Computed values

* Na2PdC2 [P-3m1]: PBEsol volume 18 Å³ per atom
* InGa3Al2N6 [P3m1], -2.25% biaxial strain in the (0001) plane: PBEsol hole mass (harmonic mean over directions) 0.682 m_e, energy relative to the unstrained cell 15.21 meV/atom, mean in-plane stress, positive in tension -9.418 GPa
* Mn2PAs [Pmn21]: MACE-MPA-0 (machine-learned potential) lowest optical phonon at the zone centre (negative if imaginary) 132.2 cm⁻¹
* GeTi3O8 [P312], under uniaxial strain of -4.5% in the [0001] direction: r2SCAN lowest optical phonon at the zone centre (negative if imaginary) -77.54 cm⁻¹